DFT results

| compound | method | remark | calculated Tauc gap [eV] | n (λ = 633 nm) |
|---|---|---|---|---|
| non-crystalline La2O3-SiO2-Ta2O5-Al2O3 (molar ratio 60.5:24.6:10.5:4.4) | r2SCAN with HSE06's shift | a learned potential made the glass | 5.239 | 2.014 |